Q: What does r²SCAN+rVV10 give for CeLa₃Rb₄Se₈ [R3̄m] (calculated at 600 K)?
A: The upper cut-off frequency enclosing 50% of the integrated spectral thermal conductivity κ(ω) for 100 nm grains is 52 cm-1 and the upper cut-off frequency enclosing 90% of the integrated spectral thermal conductivity κ(ω) for 100 nm grains is 103 cm-1.

Task: estimate the DFT-r2SCAN result for NaO₃Os [Pnma].
Answer: average on-site force constant of Na 61 N/m, average on-site force constant of Os 549 N/m and average on-site force constant of O 220 N/m

Task: estimate the r²SCAN+rVV10 result for AgSSbSe [R3m].
Answer: Sb–Se nearest-neighbor distance 2.53 Å and Ag–S nearest-neighbor distance 2.65 Å

Q: What does r²SCAN+rVV10 give for AgAlSeTe [Cc]?
A: The vibrational free energy F_vib at T = 50 K is 28 meV atom⁻¹, the vibrational free energy F_vib at T = 100 K is 21 meV atom⁻¹, the vibrational free energy F_vib at T = 200 K is -4 meV atom⁻¹, the vibrational free energy F_vib at T = 298 K is -40 meV atom⁻¹, the vibrational free energy F_vib at T = 600 K is -194 meV atom⁻¹ and the vibrational free energy F_vib at T = 1000 K is -456 meV atom⁻¹.

Q: What does r²SCAN + SOC give for holes in Bi₂La₂O₁₂Ti₃ [Fmm2]?
A: The maximum power factor per unit relaxation time (PF/τ) at 300 K is 24 ×10¹⁰ W/(m K² s), the maximum power factor per unit relaxation time (PF/τ) at 600 K is 44 ×10¹⁰ W/(m K² s) and the maximum power factor per unit relaxation time (PF/τ) at 900 K is 52 ×10¹⁰ W/(m K² s).

Task: estimate the r²SCAN+U result for BaCaCoO₄ [P2₁/m] (remark: has imaginary modes; without LO-TO splitting).
Answer: highest phonon wavenumber at q = 0 (without LO–TO splitting) 744 cm-1

Q: What does r²SCAN + SOC give for holes in CaZrGe2O7 [C2]?
A: The maximum power factor per unit relaxation time (PF/τ) at 300 K is 11 ×10¹⁰ W/(m K² s), the maximum power factor per unit relaxation time (PF/τ) at 600 K is 16 ×10¹⁰ W/(m K² s) and the maximum power factor per unit relaxation time (PF/τ) at 900 K is 17 ×10¹⁰ W/(m K² s).

Task: estimate the DFT-r2SCAN result for BaCu₂Ga [R3̄m].
Answer: Δa/a_0 in percent at a ΔV/V_0 of 1% 0.26 and relative change in cell parameter c (%) for a relative volume change of 1% 0.48